crystal & space group & system & functional & result \\
\hline
orthorhombic CoZrMg & Cmcm & - & r2SCAN & distance from magnesium to the furthest atom in its first coordination sphere 2.601 Å \\
orthorhombic Mg6Ni3RhCo2 & Immm & under biaxial strain of -2% in the (001) plane & r2SCAN & distance from magnesium to the furthest atom in its first coordination sphere 2.637 Å; lattice strain perpendicular to the (001) planes 1.111 % \\